Calculated properties

Calculations on the band of the wag of SiH2 bonded to two Si (one mode per cell) at the reacting site after the step SiH2(g) → SiH2* (at the two atoms of one dimer (bare Si and bare Si)) on bare Si(001)-2×1 (A_cell = 2.4 nm²) with rev-vdW-DF2 (remark: not checked against measurements; the product may have lower forms) yield an integrated IR absorption intensity per cell, polarised along the surface normal of 0.0 km/mol.
Calculations on the band of the antisymmetric N-H stretch of weakly hydrogen-bonded NH2 bonded to Si (one mode per cell) at the reacting site after the step N-H* + SiMe2(NMe2)2 → N-SiMe(NMe2)2* + CH4 on β-Si3N4(0001) functionalized with NH2 at 6.0/nm² and NH at 6.0/nm² (A_cell = 1.5 nm²) with PBEsol (remark: not checked against measurements; the product may have lower forms) yield an integrated IR absorption intensity per cell, polarised along the surface normal of 29 km/mol.
With PBEsol, we obtain for the band of the O-H stretch of OH bonded to Hf (the highest in wavenumber of 3 such; one mode per cell) at the reacting site before the step Hf-O-H* + HfCl4 → Hf-O-HfCl3* + HCl (earlier: HfCl4 binds at O-H and loses Cl as HCl, then H2O replaces the grafted group's Cl with OH, releasing HCl (three times)) on SiO2(101) (α-cristobalite, 4.9 single silanols/nm²) (A_cell = 1.6 nm²) (remark: not checked against measurements) an integrated IR absorption intensity per cell, polarised along the surface normal of 110 km/mol.
With HSE06-D3(BJ), we obtain for the band of the rock of CH3 bonded to Si (the 3rd highest in wavenumber of 3 such; one mode per cell) at the reacting site after the step O-H* + SiMe3Cl → O-SiMe3* + HCl on hydroxyl-covered (0001) face of alpha-Al2O3 with 15.3 bridged OH groups/nm² (A_cell = 1.4 nm²) (remark: not checked against measurements; the product may have lower forms) an integrated IR absorption intensity per cell, polarised along the surface normal of 0.0 km/mol.